| Compound | Space group | Method | Bulk modulus K [GPa] |
|---|---|---|---|
| H4HfZr | P4/mmm, #123 | PET-OMAD-S (machine-learned potential) | 145 |
| Ag2ZnSiSTe3 | Cm | PBEsol | 53 |
| Bi2MgNi2Y | P-3m1, #164 | PBEsol | 86 |
| CuPt2Sc | I4/mmm, #139 | HSE06 | 174 |
| AuPd | Pmmn, #59 | r2SCAN | 169 |
| CN3Ta3W | Pm, #6 | PBEsol | 370 |
| SSe2TeZn4 | Cmmm, #65 | PBEsol | 80 |
| AuCa2Pt5Y4 | I4/mmm, #139 | PBEsol | 92 |
| Ga2NiSe4 | I-4, #82 | PET-OMat-S (machine-learned potential) | 33 |
| Ni2SnZr2 | Cmmm, #65 | PBEsol | 132 |
| Ca2F2OSe2Zn2 | I4/mmm, #139 | PBEsol | 77 |
| Ba3SSe2 | P-3m1 | PET-MAD-S 1.6 (machine-learned potential) | 41 |
| Cl4Fr2Sn | I4/mmm, #139 | HISS | 18 |
| CdMg2S4Zn | I-4, #82 | PBEsol | 64 |
| B2STa3 | P63/mmc, #194 | MACE-MPA-0 (machine-learned potential) | 240 |
| Y3Hg2Ga | P4/mmm | HSE12s | 68 |